Calculated properties

RuZn₁₅ in P6̄m2, No. 187
functional: DFT-r2SCAN
colour CIELAB (L*): 83
colour CIELAB (a*): -3
colour CIELAB (b*): -5
colour CIELAB (C*): 5

HfCu₆Zn₆ in Immm, No. 71
functional: DFT-r2SCAN
mean Bader charge (Hf): 1.63 e
mean Bader charge (Cu): -0.28 e
mean Bader charge (Zn): 0.01 e

La₂Rh₄Ge₃ in Cmce, No. 64
functional: DFT-r2SCAN
interband ε2 (0.5 eV): 66
interband ε2 (0.75 eV): 50
interband ε2 (1 eV): 37
interband ε2 (1.25 eV): 29
interband ε2 (1.5 eV): 24
interband ε2 (2 eV): 20

RbPdCr₂O₈ in P3̄, No. 147
functional: DFT-r2SCAN
nearest neighbours (Cr–O): 1.60 Å
nearest neighbours (Pd–O): 2.04 Å
nearest neighbours (Rb–O): 3.03 Å

MnSb4Se7 in Cm
functional: r2SCAN+rVV10 shifted to the HSE06 gap
computed onset above band gap: 0.05 eV
onset of direct absorption at 10 per μm: 1.44 eV
direct absorption at 589 nm: 39 per μm
efficiency of an ideal solar cell 0.5 μm thick by direct absorption: 28.2 %

LuWO₄ in I4₁/a, No. 88
functional: r2SCAN+U
field gradient Vzz (Lu): 4.39 ×10²¹ V/m²
field gradient's asymmetry (Lu): 0.02
quadrupole coupling size (Lu): 370 MHz
highest NQR line (Lu): 79.3 MHz
field gradient Vzz (W): 1.52 ×10²¹ V/m²
field gradient's asymmetry (W): 0.27

K2NiF4-type K₂FeF₄
functional: GW (G0W0 from r2SCAN)
computed least direct gap: 4.74 eV
computed band gap with spin-orbit coupling: 4.71 eV
quasiparticle weight at valence top: 0.76
quasiparticle weight at conduction bottom: 0.87

NbTe₄I in P2₁/c, No. 14
functional: r2SCAN+rVV10
formation energy: -0.38 eV/atom

Cs₂SrEuSb₂ in P4̄m2, No. 115
functional: r2SCAN+rVV10
electron effective mass: 0.44 m_e

Y₂VRu₃ in Cmmm, No. 65
functional: DFT-r2SCAN
states at the Fermi level: 0.32 per eV per atom

VMoSe₂S₂ in P6̄m2, No. 187
functional: r2SCAN+rVV10
electrons per atom (filled shells, S 3p): 4.4
band centre from the Fermi level (filled shells, S 3p): -3.48 eV

Sr₄AuBi₂ in R3̄m, No. 166
functional: r2SCAN+rVV10
field gradient Vzz (Bi): 0.93 ×10²¹ V/m²
field gradient's asymmetry (Bi): 0.00
quadrupole coupling size (Bi): 9.52 MHz
highest NQR line (Bi): 1.59 MHz

Cs3Ta2OCl10 in I4/mmm
functional: r2SCAN+rVV10
nearest neighbours (Ta–O): 1.88 Å
nearest neighbours (Ta–Cl): 2.40 Å
nearest neighbours (Cs–Cl): 3.45 Å

Au₄SnGe₂ in C2/m, No. 12
functional: DFT-r2SCAN
states at the Fermi level per eV per atom of its element (Au 5d): 0.096
states at the Fermi level per eV per atom of its element (Sn 5s): 0.095
states at the Fermi level per eV per atom of its element (Sn 5p): 0.41
states at the Fermi level per eV per atom of its element (Ge 4s): 0.064
states at the Fermi level per eV per atom of its element (Ge 4p): 0.50

CrTe₂F in R3̄m, No. 166
functional: r2SCAN+rVV10
magnetisation: 0.33 T
spin polarisation at Fermi level: 64 %

NaSr₂InCl₆ in R3, No. 146
functional: r2SCAN+rVV10
electrons per atom (filled shells, In 5s): 1.9
band centre from the valence band top (filled shells, In 5s): -1.87 eV
electrons per atom (filled shells, In 5p): 0.8
electrons per atom (filled shells, Cl 3p): 5.7
band centre from the valence band top (filled shells, Cl 3p): -2.47 eV